PBEsol gives orthorhombic SnGe in Pmma, No. 51 an elastic Debye temperature of 240.9 K.
PET-OMat-S (machine-learned potential) predicts that hexagonal TaNbC2 in P-6m2, No. 187 has a formation energy of -0.4 eV/atom.